{"formula": "monoclinic ordered Zr0.5Ti0.5Si0.5Ge0.5", "sg": "P21/m, #11", "xc": "PBE", "density of states within about 0.2 eV of the Fermi energy [states/eV per atom]": 0.358}